Sc$_2$GeSb$_2$Te$_7$ (P$\bar{3}$m1, no. 164), neutral Sb antisite on the Sc site (Sb$_\text{Sc}$), supercell size: 36 atoms, reference: pure elements by HSE06 (remark: doubtful: it includes the strain energy of another functional's geometry) => defect formation energy 2.84 eV
La$_2$Cu$_3$Al (P6$_3$/mmc, no. 194), neutral Cu monovacancy (V$_\text{Cu}$), supercell size: 36 atoms, reference: pure elements by HSE06 (remark: doubtful: it includes the strain energy of another functional's geometry) => defect formation energy 1.06 eV
Y$_5$Rh$_2$Sn (Fmmm, no. 69), neutral Y monovacancy (V$_\text{Y}$) (site 2 of 3), supercell size: 32 atoms, reference: pure elements by PBEsol => defect formation energy 2.31 eV
Ga$_7$P$_3$As$_3$Sb (Cm, no. 8), neutral interstitial As (As$_\text{i}$), supercell size: 42 atoms, reference: pure elements by TM (remark: doubtful: it includes the strain energy of another functional's geometry) => defect formation energy 2.34 eV
NbPt$_5$Cu$_2$ (C2/m, no. 12), neutral Nb antisite on the Pt site (Nb$_\text{Pt}$) (next to 4 Nb and 8 Pt), supercell size: 32 atoms, reference: pure elements by MACE-MPA-0 (machine-learned potential) => defect formation energy -0.19 eV
Co$_3$Cu$_3$S$_8$ (R$\bar{3}$m, no. 166), neutral S monovacancy (V$_\text{S}$) (next to 2 Co and 2 Cu), supercell size: 28 atoms, reference: pure elements by LDA (remark: doubtful: it includes the strain energy of another functional's geometry) => defect formation energy 1.95 eV
PtCuAl2 (Fm-3m), neutral Pt-on-Cu antisite, 32-atom cell, from the pure elements by LDA (remark: doubtful: it includes the strain energy of another functional's geometry) => defect formation energy -1.30 eV
Hf$_2$AgZn$_2$ (P4/mbm, no. 127), neutral interstitial N (N$_\text{i}$), supercell size: 30 atoms, reference: pure elements by PBEsol => defect formation energy -2.09 eV
Y$_3$AgGa$_{12}$ (P4/mmm, no. 123), neutral Y monovacancy (V$_\text{Y}$) (site 2 of 2), supercell size: 32 atoms, reference: pure elements by SCAN+rVV10 (remark: doubtful: it includes the strain energy of another functional's geometry) => defect formation energy 3.19 eV
HfZr$_2$Ti$_2$N$_5$ (I4mm, no. 107), neutral Ti antisite on the Zr site (Ti$_\text{Zr}$) (site 2 of 2), supercell size: 50 atoms, reference: pure elements by OFR2 (remark: doubtful: it includes the strain energy of another functional's geometry) => defect formation energy 0.10 eV
YPd$_8$Cu$_4$ (C2/m, no. 12), neutral Pd monovacancy (V$_\text{Pd}$) (14-fold site), supercell size: 26 atoms, reference: pure elements by PET-MAD-S 1.6 (machine-learned potential) => defect formation energy 1.44 eV
YTa2N4 (Cmcm), neutral C interstitial, 42-atom cell, from the pure elements by r2SCAN-L (remark: doubtful: it includes the strain energy of another functional's geometry) => defect formation energy 2.72 eV
Hf$_8$CN$_7$ (P2/m, no. 10), neutral interstitial N (N$_\text{i}$), supercell size: 32 atoms, reference: pure elements by AM05 (remark: doubtful: it includes the strain energy of another functional's geometry) => defect formation energy 1.86 eV
Sn$_5$Si$_7$ (Pmm2, no. 25), neutral Si monovacancy (V$_\text{Si}$) (site 4 of 7), tin-rich, 24 atoms/cell by rev-vdW-DF2 (remark: doubtful: it includes the strain energy of another functional's geometry) => defect formation energy 2.02 eV
SnGe$_4$O$_9$ (C2, no. 5), neutral interstitial Cu (Cu$_\text{i}$), supercell size: 28 atoms, reference: pure elements by vdW-DF2 (remark: doubtful: it includes the strain energy of another functional's geometry) => defect formation energy 2.25 eV
Sr$_2$NiCuAs$_2$ (P$\bar{6}$m2, no. 187), neutral interstitial C (C$_\text{i}$), supercell size: 24 atoms, reference: pure elements by LDA (remark: doubtful: it includes the strain energy of another functional's geometry) => defect formation energy 2.31 eV
Y$_5$PdAl$_4$ (P4/mmm, no. 123), neutral Y monovacancy (V$_\text{Y}$) (site 1 of 3), supercell size: 40 atoms, reference: pure elements by PBEsol => defect formation energy 1.59 eV
LaNi$_2$GeN (C2/c, no. 15), neutral Ni monovacancy (V$_\text{Ni}$), supercell size: 30 atoms, reference: pure elements by PBEsol => defect formation energy 1.57 eV
α-chromium metal, neutral interstitial O (O$_\text{i}$), supercell size: 32 atoms, reference: pure elements by r2SCAN+rVV10 (remark: doubtful: it includes the strain energy of another functional's geometry) => defect formation energy -0.26 eV
La$_2$Pt$_3$NiSi$_4$ (P$\bar{4}$m2, no. 115), neutral Pt antisite on the La site (Pt$_\text{La}$), supercell size: 30 atoms, reference: pure elements by HSE06 (remark: doubtful: it includes the strain energy of another functional's geometry) => defect formation energy 3.79 eV
TaW$_5$Mo$_6$ (Immm, no. 71), neutral W monovacancy (V$_\text{W}$) (site 1 of 3), supercell size: 24 atoms, reference: pure elements by HSE06 (remark: doubtful: it includes the strain energy of another functional's geometry) => defect formation energy 4.70 eV
RuCuAl4 (I4/mmm), neutral Al vacancy, 24-atom cell, from the pure elements by PBEsol => defect formation energy 1.41 eV
Ge$_7$Si (Pm, no. 6), neutral Ge monovacancy (V$_\text{Ge}$) (site 12 of 14), germanium-rich, 64 atoms/cell by LDA (remark: doubtful: it includes the strain energy of another functional's geometry) => defect formation energy 2.05 eV
MgNiIn$_5$ (P4/mmm, no. 123), neutral Mg monovacancy (V$_\text{Mg}$), supercell size: 28 atoms, reference: pure elements by LDA (remark: doubtful: it includes the strain energy of another functional's geometry) => defect formation energy 0.32 eV
MgZn3W4O16 (P2), neutral O vacancy (site 1 of 8), 24-atom cell, from the pure elements by LDA (remark: doubtful: it includes the strain energy of another functional's geometry) => defect formation energy 6.94 eV
SrLa$_3$Au$_4$ (P4/mmm, no. 123), neutral La monovacancy (V$_\text{La}$) (site 3 of 3), supercell size: 32 atoms, reference: pure elements by AM05 (remark: doubtful: it includes the strain energy of another functional's geometry) => defect formation energy 2.46 eV
Ti$_2$TaSn (P4/mmm, no. 123), neutral Ta antisite on the Ti site (Ta$_\text{Ti}$), supercell size: 32 atoms, reference: pure elements by r²SCAN => defect formation energy 0.35 eV
SrRh$_2$Sn$_2$ (P4/nmm, no. 129), neutral Rh antisite on the Sn site (Rh$_\text{Sn}$) (4-fold site), supercell size: 30 atoms, reference: pure elements by r2SCAN+D3(BJ) => defect formation energy 1.41 eV
Si$_2$C$_3$ (Cm, no. 8), neutral C monovacancy (V$_\text{C}$) (site 3 of 6), silicon-rich, 50 atoms/cell by PET-OMat-S+D3(BJ) (machine-learned potential) => defect formation energy 3.25 eV
Hf$_4$AuGeN$_2$ (P$\bar{6}$m2, no. 187), neutral Ge monovacancy (V$_\text{Ge}$), supercell size: 32 atoms, reference: pure elements by HSE06 (remark: doubtful: it includes the strain energy of another functional's geometry) => defect formation energy 2.06 eV
Ga$_4$Al$_2$PAs$_5$ (P1, no. 1), neutral interstitial Al (Al$_\text{i}$), supercell size: 24 atoms, reference: pure elements by PET-OMat-S (machine-learned potential) => defect formation energy 2.20 eV
Ti$_3$Nb$_2$ (I4/mmm, no. 139), neutral Nb monovacancy (V$_\text{Nb}$), niobium-rich, 25 atoms/cell by r²SCAN => defect formation energy 1.21 eV